DFT-HSE06 run on Si on Hf's site near the interface of monoclinic HfO2(001) on amorphous SiO2, 0.4 Å into the monoclinic HfO2 layer from interface 2, 7-fold coordinated by O (remark: one site in one model; a metastable level; includes a wider rearrangement of the stack; this method missed its lab check) finished: transition level above valence band of monoclinic HfO2 (+1/0) = 0.97 eV, transition level below conduction band of monoclinic HfO2 (+1/0) = 4.71 eV, transition level above valence band of amorphous SiO2 (+1/0) = 1.59 eV, transition level below conduction band of amorphous SiO2 (+1/0) = 5.89 eV, transition level above valence band of monoclinic HfO2 (0/-1) = 5.47 eV, transition level below conduction band of monoclinic HfO2 (0/-1) = 0.21 eV